Calculated properties

Calculations on ordered InGa$_{3}$As$_{0.5}$P$_{0.5}$Bi$_{3}$ (#44) with GGA-PBEsol yield a mixing enthalpy with respect to Amm2 InGa$_{3}$AsBi$_{3}$ and Amm2 InGa$_{3}$PBi$_{3}$ of 0.269 meV/atom.